Calculated properties

compound	functional	shortest distance across [Å]
cubic carbon(110)/cubic germanium(110), lattice match 4	r2SCAN+rVV10	1.96
orthorhombic rubidium trisulfide (010)/kesterite CZTS(001)	r2SCAN+rVV10	2.24